We ran r2SCAN on a neutral Ga vacancy (VGa) (site 2 of 2) in Al2GaInN4 in Cm, monoclinic (calculated in a cell of 32 atoms) and found that its average nearest-neighbor outward relaxation at the defect site is 0.208 angstrom and its largest displacement of a host atom is 0.228 angstrom. When a neutral Sb vacancy (VSb) (next to 4 Se and 2 Te) in BiSbSeTe2 in P1, triclinic (calculated in a cell of 30 atoms) is calculated with PBE+D3(BJ), the average nearest-neighbor outward relaxation at the defect site is 0.159 angstrom and the largest displacement of a host atom is 0.890 angstrom.